Calculated properties

Formula & System & Functional & Remark & Cu 2p3/2 XPS peak position on a Fermi-referenced binding-energy scale calibrated with one measured line [eV] & XPS chemical shift of Cu 2p3/2 from the substrate component [eV] \\
\hline
clean Cu(111) & surface Cu atom (bonded to 9 Cu, and to Sn of the adsorbate; level with the adsorbate-free surface's top heavy atom; one of 2 alike) beside reacted SnCl4 (split into Cl2Sn (on Cu) and 2 × Cl (on Cu)), coverage 1.14 per nm² & RPBE ΔSCF on r²SCAN+rVV10 geometries & its lab check passed, but had no case like this; other products may be lower & 932.89 & 0.08 \\